We ran HSE06 on C on Si's site near the interface of nitrided SiO2 on the polar faces of 4H-SiC (5.6 Å into the amorphous SiO2 film, measured from interface 2 (C-polar (000-1) surface of 4H-SiC in contact with nitrided SiO2), site with 4-fold coordination to O) (remark: one site in one model; shallow levels aren't counted) and found that its stable charge state across the 4H-SiC band gap is 0.00 e.